PbSn4 (space group I4/m) | DFT-PBEsol | atomic volume 27.2 Å³ per atom